PBE+SOC gives Zr substituting for Hf in HfTiGe2 (Amm2) (25% Zr) an electronic density of states near the Fermi level (within about 0.4 eV) of 0.508 states/eV per atom. DFT (PBE) gives the neutral Sn self-interstitial in GeSi$_3$C$_3$Sn (P3m1) (supercell of 32 atoms) (remark: doubtful: the average over energy may be far from the value at the Fermi level itself, and can even change the other way) an electronic density of states near the Fermi level (within about 0.4 eV) of 0.153 states/eV per atom. DFT (PBE) predicts that CuZnO$_2$ (P-4m2) has an electronic density of states near the Fermi level (within about 0.4 eV) of 0.626 states/eV per atom, a spin polarisation near the Fermi level of -46.97 % and a max. atomic spin moment m$_s$ of 0.521 μ_B. PBE+D3(BJ) gives a Sn dopant on a Ti site in HfTiSe$_2$Te$_2$ (P3m1) (1 of 4 replaced) an electronic density of states near the Fermi level (within about 0.4 eV) of 0.341 states/eV per atom. r2SCAN meta-GGA gives chromium niobate (I-4m2) an electronic density of states near the Fermi level (within about 0.4 eV) of 0.037 states/eV per atom, a spin polarisation near the Fermi level of 80.62 % and a max. atomic spin moment m$_s$ of 2.851 μ_B. DFT (PBEsol) gives a neutral vacancy on the Mg sublattice (next to 3 In and 9 Mg) in Mg$_5$In (P-62m) (supercell of 36 atoms) an electronic density of states near the Fermi level (within about 0.4 eV) of 0.368 states/eV per atom. DFT (PBEsol) predicts that a neutral vacancy on the Bi sublattice in CoBi (P6$_3$/mmc) (supercell of 32 atoms) has an electronic density of states near the Fermi level (within about 0.4 eV) of 1.132 states/eV per atom. DFT-LDA gives In$_6$PAs$_3$Sb$_2$ (P3m1) an electronic density of states near the Fermi level (within about 0.4 eV) of 0.509 states/eV per atom.